Crystal  Symmetry  Case  Method  Remark  Result  measured
HgZn  P4/mmm  -  DFT (r2SCAN)  -  density of states within about 0.2 eV of the Fermi level 0.267 states/eV per atom; elastic constant C11 55.56 GPa; elastic constant C12 43.46 GPa; elastic constant C13 45.95 GPa; elastic constant C33 175.8 GPa; elastic constant C44 16.68 GPa  -
Ba$_{2}$RuTaO$_{6}$  P4/mmm  -  revPBE  -  density of states within about 0.2 eV of the Fermi level 0.290 states/eV per atom; spin polarisation near the Fermi level -37.51 %; largest spin moment on one atom 0.754 μB  -
B2 MgAg  -  at 16 GPa  SCAN  -  density of states within about 0.2 eV of the Fermi level 0.239 states/eV per atom; mean Fermi velocity 13.85 10⁵ m/s  -
CuO  P4$_{2}$/mmc  (001) plane strained biaxially by +1%  DFT (r2SCAN)  -  density of states within about 0.2 eV of the Fermi level 0.536 states/eV per atom; mean Fermi velocity 3.061 10⁵ m/s  -
Re2S3Se  Cm  -  DFT (LDA)  -  density of states within about 0.2 eV of the Fermi level 0.261 states/eV per atom  -
CdCuS$_{2}$  P3m1  -  DFT (PBEsol)  -  density of states within about 0.2 eV of the Fermi level 0.535 states/eV per atom  -
TiTaAl$_{6}$  Cmmm  -  LAK  -  density of states within about 0.2 eV of the Fermi level 0.261 states/eV per atom  -
ruthenarsenite (RuAs)  -  uniaxial strain ∥ [001]: -3%, transverse dimensions constant  DFT (r2SCAN)  -  density of states within about 0.2 eV of the Fermi level 0.662 states/eV per atom; energy relative to the unstrained cell 13.22 meV/atom; uniaxial stress, positive in tension -9.414 GPa  -
Y2Pd2Pb  P4/mbm  -  DFT (r2SCAN)  -  density of states within about 0.2 eV of the Fermi level 0.501 states/eV per atom  -
fluorite-type PtGa$_{2}$  Fm-3m  -  revPBE  -  density of states within about 0.2 eV of the Fermi level 0.423 states/eV per atom; mean Fermi velocity 9.688 10⁵ m/s  -
MnPtGa  F-43m  -  DFT (PBEsol)  not the ground state  density of states within about 0.2 eV of the Fermi level 1.045 states/eV per atom; mean Fermi velocity 3.017 10⁵ m/s; spin polarisation near the Fermi level -57.32 %; largest spin moment on one atom 3.624 μB  -
rock-salt TbN  -  uniaxial strain ∥ [111]: +1.6%  revTPSS  doubtful  density of states within about 0.2 eV of the Fermi level 0.629 states/eV per atom; spin polarisation near the Fermi level -86.00 %  -
MgCd$_{2}$SnO$_{4}$  P3m1  -  PBEsol+U  -  density of states within about 0.2 eV of the Fermi level 0.078 states/eV per atom  -
AuCuAs  P4/nmm  -  DFT (PBE)  -  density of states within about 0.2 eV of the Fermi level 0.359 states/eV per atom  -
Pb$_{2}$TiMnO$_{6}$  P4/mmm  (001)-plane biaxial strain: +2%, cell clamped out of plane  DFT (PBE)  doubtful  density of states within about 0.2 eV of the Fermi level 0.194 states/eV per atom; spin polarisation near the Fermi level 88.92 %  -
RuAl  R-3m  -  DFT (PBE)  -  density of states within about 0.2 eV of the Fermi level 0.692 states/eV per atom; mean Fermi velocity 4.440 10⁵ m/s  -
HfNb$_{2}$WN$_{4}$  Pmm2  (001)-plane biaxial strain: +1.5%, cell clamped out of plane  DFT (PBE)  -  density of states within about 0.2 eV of the Fermi level 0.198 states/eV per atom  -
B2 TiRu  -  -  PW91  -  density of states within about 0.2 eV of the Fermi level 0.265 states/eV per atom; mean Fermi velocity 7.008 10⁵ m/s; shear modulus (Hill average) 106.5 GPa; Young's modulus (Hill average) 274.2 GPa; elastic constant C11 413.7 GPa; elastic constant C12 115.2 GPa  -
HgSiNBi  P3m1  -  r2SCAN+rVV10  -  density of states within about 0.2 eV of the Fermi level 0.138 states/eV per atom  -
C15 ScAl$_{2}$  Fd-3m  -  DFT (r2SCAN)  -  density of states within about 0.2 eV of the Fermi level 0.561 states/eV per atom  -
alpha-Fe  -  (111) plane strained biaxially by +3%  WC  -  density of states within about 0.2 eV of the Fermi level 0.933 states/eV per atom; mean Fermi velocity 4.091 10⁵ m/s; spin polarisation near the Fermi level 44.30 %; largest spin moment on one atom 2.161 μB  unstrained Fe (Im-3m): ordered moment = 2.2 μB (for Fe, polarized neutron diffraction)
Ni5Zn4Ga  P4/m  -1.2% uniaxial strain along [001]  DFT (PBE)  -  density of states within about 0.2 eV of the Fermi level 0.495 states/eV per atom; energy relative to the unstrained cell 0.366 meV/atom; uniaxial stress, positive in tension -1.012 GPa  -
TaNb2  Fmmm  -1.6% biaxial strain in the (001) plane  LAK  -  density of states within about 0.2 eV of the Fermi level 1.310 states/eV per atom; mean Fermi velocity 4.986 10⁵ m/s  -
AuBNCl  P3m1  -  AM05  doubtful  density of states within about 0.2 eV of the Fermi level 0.322 states/eV per atom  -